Computed values

CHCH$_2$CO(ads) on Ir(100)
functional: rev-vdW-DF2
nearest surface Ir distance from adsorbate C: 2.05 angstrom
longest carbon-hydrogen bond length in the adsorbate: 1.11 angstrom
r$_{max}$(C–C), adsorbate-internal bonds: 1.53 angstrom
C–O bond distance in the adsorbate: 1.21 angstrom